| Compound | Space group | System | Method | Remark | Conduction-band effective mass [m0] |
|---|---|---|---|---|---|
| AlIrLiNb | #216 | - | r²SCAN | doubtful: the gap is so narrow that the bands may be inverted | 0.26 |
| C12H9NOS2 | P21/c | - | r2SCAN+D3(BJ) | doubtful: the cell isn't fully relaxed | 4.25 |
| alpha-tetrathiafulvalene (C6H4S4) | #14 | +0.5% (001) biaxial strain | r2SCAN+D4 | doubtful | 1.36 |
| C2KO2Rb | #63 | +3% [010] uniaxial strain, lateral dimensions fixed | PBEsol | - | 0.65 |
| Cl3In | - | nanosheet, same cell size and shape as InBr3 | PBEsol | - | 0.76 |
| BeCl6GeKNa | #146 | - | r²SCAN | - | 1.52 |
| FGeSr | #166 | applied [1-100]–[11-20] shear of +2.25% | PBEsol+D3 | - | 0.08 |
| LiNbRhGa | F-43m | - | r²SCAN | - | 0.28 |
| AlGa3S2Se2 | #156 | - | mTASK | - | 0.57 |
| CdPb4Se5 | #139 | - | HSE06 | - | 0.21 |
| LuS4Ta | #13 | - | PBEsol | - | 1.24 |
| Sr2AuAsO6 | C2/m | -1.5% biaxial strain in the (010) plane | LMBJ | - | 2.62 |